Computed values

Within r2SCAN meta-GGA, the (100) surface of ZrTi2Al4 (I4/mmm) (ending in 2 Al over ZrTi2) is found to have a surface energy per unit area of 2.04 J/m2.
Within r2SCAN meta-GGA, the (01-11) surface of La2CF2 (P-3m1) (ending in F over La) is found to have a surface energy per unit area of 0.61 J/m2.
A (001) slab of B2 Ba2 Cd1 O6 (C2/m, No. 12) (Ba-terminated, with 2 O beneath) was studied in r2SCAN meta-GGA, where its surface energy per unit area equals 0.43 J/m2.
Within r2SCAN meta-GGA, a (011) slab of C5 Nb4 Ta1 (Immm, No. 71) (terminated by a half layer of C, with Nb, C, Nb, C and Ta beneath) is found to have a surface energy per unit area of 2.15 J/m2.